First-principles data

H grain-boundary diffusion in fcc Al along the Σ5 (210)[001] symmetric tilt boundary by r2SCAN (remark: this method missed its lab check) -> segregation energy from the Al lattice interior, most stable bulk site as reference (negative = stable segregation) -0.35 eV